First-principles data

compound & system & theory & Hf–I separation at the saddle point for the bond that breaks [Å] & lower bound for the imaginary normal-mode frequency of the first-order saddle point [1/cm] & zero-point energy difference between the transition state and the separated reactants [eV] \\
\hline
pristine TiN(100) & reaction HfI4 → HfI3* + I*, simulation cell cross-section 1.16 nm² & r2SCAN+rVV10 & 4.32 & 33 & 0.02 \\